Calculated properties

Task: estimate the DFT (r2SCAN) result for TiFeGe (P-62m, No. 189).
Answer: resistivity × MFP, worst axis 35.1 ×10⁻¹⁶ Ω m²